[r2SCAN] Sn on Ga's site near the interface of amorphous SiO2 on β-Ga2O3(-201), at a depth of 2.6 Å inside the β-Ga₂O₃, measured from interface 1 (remark: one site in one model; shallow levels aren't counted): stable charge across the gap of β-Ga2O3 = 1 e